RbCu2NbSe2S2 (space group P-4) by r²SCAN+rVV10 → crystal density 3.85 g/cc, E_compound − E_competing phases 35 meV atom⁻¹, energy of cohesion 4.30 eV/atom
KSbO3-type La₃Ir₃O₁₁, neutral oxygen vacancy by DFT (r2SCAN) → total magnetic moment difference (cell with one vacancy minus perfect cell) 0.77 μ_B
La8CuNi3O16 (space group C2/m) by r²SCAN+U (remark: the magnetic order is undecided) → largest atom-resolved magnetic moment 1.60 μ_B, μ_0M_s 0.03 T
LiBaCaNbO₅ (space group P4/nmm, no. 129) by hybrid DFT (HSE06) → computed band gap 4.45 eV
Na₂Au₃Si₄O₈ (space group P6/mmm, no. 191) by DFT (r2SCAN) → V/N 17.3 Å³ per atom
YPtNbO₆ (space group Pna2₁, no. 33) by DFT (r2SCAN) → total magnetic moment per atom 0.00 μ_B/atom
KMoO₃ (space group Cmmm, no. 65) by DFT (r2SCAN) → elastic shear modulus 54 GPa, elastic modulus 139 GPa
NbAs (space group Pmmn, no. 59) by DFT-PBEsol → formation energy from the elements -0.73 eV/atom
GdGa₁₈B₅N₂₄ (space group P1, no. 1) by DFT (r2SCAN) → V/N 10.4 Å³ per atom
Zn₂BeTe₃ (space group Cc, no. 9) by r²SCAN+rVV10 → crystal density 5.55 g/cc, E_compound − E_competing phases 7 meV atom⁻¹, energy of cohesion 2.96 eV/atom
C14 HfAl₂ by DFT (r2SCAN) → formation energy from the elements -0.51 eV/atom
Cs₂CaHgF₆ (100) surface (space group Fm-3m, no. 225), a different cut by r²SCAN+rVV10 → surface formation energy 0.63 J m⁻²
CdIn₃₂Sn₈S₃₁ (space group P1, no. 1) by DFT (r2SCAN) → elastic shear modulus 18 GPa, elastic modulus 45 GPa
Zr6Al2N (space group Fm-3m), (211) surface by DFT (r2SCAN) → electron work function 3.65 eV
CoNiAl₂ (space group Fm-3m, no. 225) by DFT (r2SCAN) → current spin polarization P (majority minus minority) 66 %, ω_p,min over all directions 6.22 eV, free-carrier plasma frequency along the direction where it is highest 6.22 eV, electron mean free path–resistivity product λρ_0 11.8 10⁻¹⁶ Ω m², best-axis resistivity scaling figure of merit ρ_0 × λ 11.8 10⁻¹⁶ Ω m², ρ_0λ along the worst transport axis 11.8 10⁻¹⁶ Ω m²
MnCo₅Pt₄ (space group Cmcm, no. 63) by DFT (r2SCAN) → crystal density 14.27 g/cc, E_compound − E_competing phases 79 meV atom⁻¹, energy of cohesion 5.15 eV/atom, D(E_F) 0.58 per eV per atom